Computed values

At the DD-r2SCANH level, CaSiP₂ in I-42d shows an offset of the lowest direct gap above the band gap computed with DD-r²SCANH of 0.12 eV.

According to DD-r2SCANH with spin-orbit coupling, NaI₂O₄F₃ in C2/m has an offset of the lowest direct gap above the band gap computed with DD-r²SCANH of 0.13 eV.

According to DD-r2SCANH with spin-orbit coupling, 1T-SnSe2 in P-3m1 has an offset of the lowest direct gap above the band gap computed with DD-r²SCANH of 0.62 eV.

According to DD-r2SCANH with spin-orbit coupling, SnCs₂ICl₃ in Aem2 has an offset of the lowest direct gap above the band gap computed with DD-r²SCANH of 0.02 eV.

According to DD-r2SCANH with spin-orbit coupling, CaLa2Te4 in I-42d has an offset of the lowest direct gap above the band gap computed with DD-r²SCANH of 0.00 eV.

According to DD-r2SCANH with spin-orbit coupling, Zn2P3Cl in C2/c has an offset of the lowest direct gap above the band gap computed with DD-r²SCANH of 0.25 eV.

At the DD-r2SCANH with spin-orbit coupling level, HfLi₂I₆ in P-31m shows an offset of the lowest direct gap above the band gap computed with DD-r²SCANH of 0.17 eV.

At the DD-r2SCANH with spin-orbit coupling level, Tl4BSe3Br in R3m shows an offset of the lowest direct gap above the band gap computed with DD-r²SCANH of 0.31 eV.

At the DD-r2SCANH with spin-orbit coupling level, AlZnYC₂ in P3m1 shows an offset of the lowest direct gap above the band gap computed with DD-r²SCANH of 1.14 eV.

According to DD-r2SCANH with spin-orbit coupling, ZnYAsO in P4/nmm has an offset of the lowest direct gap above the band gap computed with DD-r²SCANH of 0.00 eV.

At the DD-r2SCANH with spin-orbit coupling level, ZnCu₂GeO₄ in Pmn2₁ shows an offset of the lowest direct gap above the band gap computed with DD-r²SCANH of 0.14 eV.

At the DD-r2SCANH level, TiCaO₃ in R3c shows an offset of the lowest direct gap above the band gap computed with DD-r²SCANH of 0.10 eV.

At the DD-r2SCANH with spin-orbit coupling level, MoRbCsSe₄ in Pnma shows an offset of the lowest direct gap above the band gap computed with DD-r²SCANH of 0.00 eV.

According to DD-r2SCANH with spin-orbit coupling, CaBa₂Cl₆ in P-62m has an offset of the lowest direct gap above the band gap computed with DD-r²SCANH of 0.00 eV.

According to DD-r2SCANH with spin-orbit coupling, HgLiAs₂O₆ in R-3 has an offset of the lowest direct gap above the band gap computed with DD-r²SCANH of 0.43 eV.

At the DD-r2SCANH with spin-orbit coupling level, BaSe3 in P-421m shows an offset of the lowest direct gap above the band gap computed with DD-r²SCANH of 0.08 eV.

According to DD-r2SCANH with spin-orbit coupling, AlYSe₃ in Pm has an offset of the lowest direct gap above the band gap computed with DD-r²SCANH of 0.03 eV.

According to DD-r2SCANH with spin-orbit coupling, HfSe₂ in R-3m has an offset of the lowest direct gap above the band gap computed with DD-r²SCANH of 1.01 eV.

According to DD-r2SCANH with spin-orbit coupling, AlOI in Pmmn has an offset of the lowest direct gap above the band gap computed with DD-r²SCANH of 0.00 eV.

At the DD-r2SCANH with spin-orbit coupling level, RhSrKH₆ in F-43m shows an offset of the lowest direct gap above the band gap computed with DD-r²SCANH of 0.14 eV.

According to DD-r2SCANH with spin-orbit coupling, Sn₂AlCuP₄ in I-42m has an offset of the lowest direct gap above the band gap computed with DD-r²SCANH of 0.16 eV.

At the DD-r2SCANH with spin-orbit coupling level, HfAl₂O₅ in P2/m shows an offset of the lowest direct gap above the band gap computed with DD-r²SCANH of 0.01 eV.

At the DD-r2SCANH level, Si₁₇N₂₁ in C2/m shows an offset of the lowest direct gap above the band gap computed with DD-r²SCANH of 0.73 eV.

At the DD-r2SCANH with spin-orbit coupling level, HfCs₄SiP₄ in C2 shows an offset of the lowest direct gap above the band gap computed with DD-r²SCANH of 0.00 eV.

According to DD-r2SCANH, TiPN₃ in Pmc2₁ has an offset of the lowest direct gap above the band gap computed with DD-r²SCANH of 0.55 eV.

At the DD-r2SCANH with spin-orbit coupling level, In₂HgS₄ in I-4 shows an offset of the lowest direct gap above the band gap computed with DD-r²SCANH of 0.00 eV.

At the DD-r2SCANH with spin-orbit coupling level, BaPbW2O8 in I-4 shows an offset of the lowest direct gap above the band gap computed with DD-r²SCANH of 0.33 eV.

At the DD-r2SCANH with spin-orbit coupling level, RbClO₂ in Cmcm shows an offset of the lowest direct gap above the band gap computed with DD-r²SCANH of 0.38 eV.

At the DD-r2SCANH with spin-orbit coupling level, Cd₂LaTlSe₄ in P-3m1 shows an offset of the lowest direct gap above the band gap computed with DD-r²SCANH of 0.09 eV.

According to DD-r2SCANH with spin-orbit coupling, Cs₄Br₉Cl₃ in R3m has an offset of the lowest direct gap above the band gap computed with DD-r²SCANH of 0.07 eV.

At the DD-r2SCANH with spin-orbit coupling level, ZnZr(BO3)2 in R-3 shows an offset of the lowest direct gap above the band gap computed with DD-r²SCANH of 0.02 eV.

According to DD-r2SCANH with spin-orbit coupling, TlNaO in P2₁/m has an offset of the lowest direct gap above the band gap computed with DD-r²SCANH of 0.94 eV.